Calculated properties

The band of the antisymmetric Si-O stretch of O bonded to two Si (one mode per cell) at the reacting site after the step O-H* + SiMe3(NMe2) → O-SiMe3* + HNMe2 on α-cristobalite SiO2(101) with 2.4 OSiMe3 and 2.4 OH per nm² (1.6 nm² cell) was studied in r2SCAN+rVV10 (remark: such values missed their lab check in r2SCAN+rVV10; one of several forms of this termination; the product may have lower forms), where its ω_harm equals 1077 cm⁻¹ and its harmonic frequency with H replaced by D equals 1078 cm⁻¹.